Calculated properties

Calculations on monoclinic YMnInTe3 [P2_1/m] with DFT-HSE06 yield a calculated smallest direct gap of 1.58 eV and a calculated Eg (with SOC) of 1.10 eV. Calculations on orthorhombic LaRu2Al3 [Cmcm] with DFT-r2SCAN yield a volume per atom of 18.6 Å3/atom. With r2SCAN+U, we obtain for Ag3CuPd3O8 [C2/m] a n(O 2p) per atom summed over filled states of 4.9 and a barycentre of the filled part of the O 2p band referenced to the Fermi energy of -4.68 eV. Calculations on hexagonal LaNi3PdB [P6/mmm] with DFT-r2SCAN yield a size of the Pd NMR quadrupolar coupling CQ of 138 MHz, a highest pure quadrupole resonance frequency of palladium of 41.3 MHz, an electric field gradient Vzz at B of -0.38 ×10²¹ V/m², an asymmetry parameter of the electric field gradient at B of 0.00, a size of the B NMR quadrupolar coupling CQ of 0.377 MHz and a highest pure quadrupole resonance frequency of boron of 0.189 MHz. With DFT-r2SCAN, we obtain for CaGa4S7 [Pmn21] an energy spacing of the two uppermost valence bands of 0.00 eV. Calculations on rhombohedral Ba3Pd8Ag [R3m] with DFT-r2SCAN yield a worst-axis ρ0λ of 28.9 ×10⁻¹⁶ Ω m². With DFT-r2SCAN, we obtain for orthorhombic NaHF2 (sodium acid fluoride) [Pnnm] an average Bader volume of Na of 8.1 Å^3, an average Bader volume of H of 0.9 Å^3 and an average Bader volume of F of 17.3 Å^3. With DFT-r2SCAN, we obtain for tetragonal SrScRh2 [P4/mmm] a size of the Sc NMR quadrupolar coupling CQ of 5.53 MHz, a highest pure quadrupole resonance frequency of scandium of 1.19 MHz, an electric field gradient Vzz at Rh of 0.80 ×10²¹ V/m² and an asymmetry parameter of the electric field gradient at Rh of 0.00.